DFT results

Calculations on the CH₂CH* + O* → CH₂C* + OH* step on the (321) surface of Mo with optB88-vdW//rev-vdW-DF2 (remark: not checked against measurements) yield a reaction energy (each species adsorbed separately) of 0.24 eV. With rev-vdW-DF2, we obtain for the reaction BH3* → BH2* + H* on Ru(10-11) (remark: not checked against measurements) a reaction energy (each species adsorbed separately) of -0.38 eV. Calculations on the reaction O-H* + Ru(EtCp)(dmpd) → O-Ru(EtCp)* + Hdmpd (Ru(EtCp)(dmpd) = (2,4-dimethylpentadienyl)(ethylcyclopentadienyl)ruthenium) at a full inhibitor layer of acetic acid (bound by AcOH + OH* → C2H3O2* + H2O; 0.7 per nm²) on methylated amorphous SiO₂ with 2.8 Si-CH₃/nm² and 1.4 OH/nm² (model of SiOCH) (supercell area of 1.45 nm²) with ωB97M-V//r2SCAN+rVV10 (remark: not checked against measurements; one patch of a glass that a learned potential made; the slab may have a lower form) yield a reaction energy (from the separated reactants to the adsorbed products) of 0.23 eV and a reaction energy (from the separated reactants to the separated products) of 1.56 eV. With r2SCAN+rVV10//rev-vdW-DF2, we obtain for the reaction Ru(CH2C(CH)CH2)(CO)3* → Ru(CO)3* + CH2C(CH)CH2* on Ru/Si-terminated CsCl-type RuSi(110) (remark: this method puts whole depositions too far uphill) a reaction energy (each species adsorbed separately) of -0.08 eV. Calculations on the reaction TiCp2* → Ti(cyclo[CCHCHCHCH])(Cp)* + H* on N/Ti-terminated TiN(100) with optB88-vdW//rev-vdW-DF2 (remark: this method puts whole depositions too far uphill) yield a reaction energy (each species adsorbed separately) of 0.23 eV. Calculations on the ligand transfer F* + SiHCl(CH3)2 → Cl* + SiHF(CH3)2, which hands Cl to a top Al atom (originally bonded to 3 O and 3 F) on fluorinated α-Al2O3(0001), with 15.3 F per nm² (1.37 nm² cell) with RPBE//r2SCAN+rVV10 (remark: not checked against measurements; a surface atom is also pulled from its site; the product has a lower form) yield a reaction energy (from the separated reactants to the separated products) of 1.63 eV and a desorption energy of the gaseous product of 0.12 eV. With r2SCAN on r2SCAN+rVV10 geometries, we obtain for the reaction Si-O + HCl → Si-Cl + H-O of one molecule with one Si-O bond in Si₂N₂O (amorphous) (minimum over the sampled bonds of this type) (remark: the same calculation in r2SCAN+rVV10 missed its lab check on reaction energies; a learned potential made the glass; the attacked bond doesn't fully break) a reaction energy (from the free gas and the empty glass, negative if favourable) of 0.04 eV. With optB88-vdW//r2SCAN+rVV10, we obtain for the reaction [C4H9S]* + HfCp2Cl2 → Cl* + [C4H9S]Hf(C5H5)2Cl (HfCp2Cl2 = dichlorobis(cyclopentadienyl)hafnium) at a full inhibitor layer of butanethiol (bound by BuSH + OH* → C4H9S* + H2O; 3.3 per nm²) on amorphous HfO₂ with 6.7 OH/nm² (supercell area of 1.19 nm²) (remark: not checked against measurements; one patch of a glass that a learned potential made) a reaction energy (from the separated reactants to the adsorbed products) of -0.44 eV.